Computed values

| Crystal | Space group | Method | Alloy formation enthalpy from the Cmcm parent compounds CaIrO₃ and CaRhO₃ [meV atom⁻¹] |
|---|---|---|---|
| Ca₂IrRhO₆ | C2/m, No. 12 | MACE-MPA-0 (machine-learned potential) | -7.479 |